Calculated properties

* Ru(0001) (clean surface), reaction SiMe3(NMe2) → C5H14NSi* + H* (by C-H scission; SiMe3(NMe2) = (dimethylamino)trimethylsilane), 1.01 nm² slab cell, gas phase at 10 Pa: transition-state theory on rev-vdW-DF2//r2SCAN+rVV10 (remark: this method missed its lab check on sticking probabilities) kB T² d ln k/dT for the reaction from the adsorbed state at 250 °C 0.22 eV, common logarithm of the forward reaction rate coefficient (per second, from the adsorbed state) at 250 °C 9.9, log10 of the backward rate constant (s⁻¹) at 250 °C 3.4, log10 of the reactive sticking coefficient at 250 °C 0.0
* a-SiO2 slab with 4.1 surface OH per nm², reaction O-H* + GeH4 → O-GeH3* + H2, 1.45 nm² slab cell, gas phase at 10 Pa: transition-state theory on r2SCAN+rVV10 (remark: this method missed its lab check on sticking probabilities; one patch of a glass that a learned potential made; the adsorbed and transition states count from slightly different forms of the surface; the slab has a lower form) kB T² d ln k/dT for the reaction from the adsorbed state at 250 °C 1.65 eV, log10 of the frequency factor for reaction of the adsorbed molecule in s⁻¹ at 250 °C 11.3, common logarithm of the forward reaction rate coefficient (per second, from the adsorbed state) at 250 °C -4.7
* bare TiN(100), reaction C2H3O2* + H2O → AcOH + OH* at a full inhibitor layer of acetic acid (bound by AcOH → C2H3O2* + ½ H2; 5.6 per nm²), 1.78 nm² cell, gas at 10 Pa: transition-state theory on rev-vdW-DF2//r2SCAN+rVV10 (remark: r2SCAN+rVV10 missed its lab check on layers' densities and losses; a higher saddle may lie on the way; the saddle may be that of another motion; the top comes before the co-reactant splits) kB T² d ln k/dT for the reaction from the adsorbed state at 250 °C 1.33 eV, common logarithm of the forward reaction rate coefficient (per second, from the adsorbed state) at 250 °C -0.1, log10 of the backward rate constant (s⁻¹) at 250 °C 11.9, log10 of the reactive sticking coefficient at 250 °C -12.0
* Cu(111) (clean surface), reaction [C5H7O2]* + Hf(MeCp)2Me(OMe) → Me* + [C5H7O2]Hf(MeCp)2(OMe)* (Hf(MeCp)2Me(OMe) = methoxo(methyl)bis(methylcyclopentadienyl)hafnium) at a full inhibitor layer of acetylacetone (enol) (bound by Hacac → C5H7O2* + ½ H2; 2.7 per nm²), 1.48 nm² slab cell, gas phase at 10 Pa: transition-state theory on optB88-vdW//r2SCAN+rVV10 (remark: not checked against measurements; from a constrained structure, not a true saddle; the true top may be higher; with estimated vibrations) kB T² d ln k/dT for the reaction from the adsorbed state at 250 °C 0.88 eV, common logarithm of the forward reaction rate coefficient (per second, from the adsorbed state) at 250 °C 3.1, log10 of the reactive sticking coefficient at 250 °C -8.8
* a-Si3N4 with 4.3 NH2/nm² and 4.3 NH/nm², reaction N-H* + MoO2Br2 → N-MoO2Br* + HBr at a full inhibitor layer of acetylacetone (enol) (bound by Hacac + NH2* → C5H7O2* + NH3; 3.4 per nm²), 1.16 nm² slab cell, gas phase at 10 Pa: transition-state theory on r2SCAN+rVV10 (remark: not checked against measurements; a higher saddle may lie on the way; an unconfirmed saddle; its edge-sharing tetrahedra may be unusually reactive; one patch of a glass that a learned potential made; the slab has a lower form; with estimated vibrations) kB T² d ln k/dT for the reaction from the adsorbed state at 400 °C 2.43 eV, log10 of the frequency factor for reaction of the adsorbed molecule in s⁻¹ at 400 °C 13.2, common logarithm of the forward reaction rate coefficient (per second, from the adsorbed state) at 400 °C -5.0, log10 of the reactive sticking coefficient at 400 °C -15.0
* a-HfO2 slab with 6.7 surface OH per nm², reaction O-H* + HfCp(NMe2)3 → O-Hf(C5H5)(NMe2)2* + HNMe2 (HfCp(NMe2)3 = (cyclopentadienyl)tris(dimethylamido)hafnium) at a full inhibitor layer of 3-hexyne (bound by hexyne + H* → C6H11*; 2.5 per nm²), less one molecule per cell,, 1.19 nm² slab cell, gas phase at 10 Pa: transition-state theory on HSE06-D3(BJ)//r2SCAN+rVV10 (remark: not checked against measurements; one patch of a glass that a learned potential made; with estimated vibrations) kB T² d ln k/dT for the reaction from the adsorbed state at 250 °C 0.71 eV, common logarithm of the forward reaction rate coefficient (per second, from the adsorbed state) at 250 °C 4.6, log10 of the reactive sticking coefficient at 250 °C -3.7
* Mo(110) (clean surface), reaction ZnEt2 → C4H9Zn* + H* (by C-H scission; ZnEt2 = diethylzinc) at a full inhibitor layer of (dimethylamino)trimethylsilane (bound by SiMe3(NMe2) → SiC5H14N* + ½ H2; 2.0 per nm²), 1.54 nm² slab cell, gas phase at 10 Pa: transition-state theory on rev-vdW-DF2//r2SCAN+rVV10 (remark: not checked against measurements; an unconfirmed saddle; the inhibitors move aside, over an unknown barrier; with estimated vibrations) kB T² d ln k/dT for the reaction from the adsorbed state at 250 °C 0.39 eV, common logarithm of the forward reaction rate coefficient (per second, from the adsorbed state) at 250 °C 9.4, log10 of the reactive sticking coefficient at 250 °C -0.2
* F-terminated amorphous Al2O3 (7.2 F nm⁻²), reaction Ru(tmm)(CO)3 → Ru(tmm)(CO)2* + CO (Ru(tmm)(CO)3 = tricarbonyl(trimethylenemethane)ruthenium), 1.11 nm² slab cell, gas phase at 10 Pa: transition-state theory on r2SCAN+rVV10 (remark: this method missed its lab check on sticking probabilities; one patch of a glass that a learned potential made; the slab has a lower form) kB T² d ln k/dT for the reaction from the adsorbed state at 250 °C 1.58 eV, log10 of the frequency factor for reaction of the adsorbed molecule in s⁻¹ at 250 °C 13.0, common logarithm of the forward reaction rate coefficient (per second, from the adsorbed state) at 250 °C -2.2, log10 of the backward rate constant (s⁻¹) at 250 °C 10.2, log10 of the reactive sticking coefficient at 250 °C -10.4